MACE-MPA-0 (machine-learned potential) predicts that Au2CuSn [Pmm2] has a G_VRH of 9.35 GPa, a Young's modulus (Voigt–Reuss–Hill average) of 27.04 GPa, a Poisson's ratio (Voigt–Reuss–Hill average) of 0.446, a longitudinal sound velocity vl (polycrystalline) of 2.708 km s⁻¹, a vt (polycrystal) of 0.847 km s⁻¹ and a Debye temperature ΘD from the average sound velocity of 108.9 K.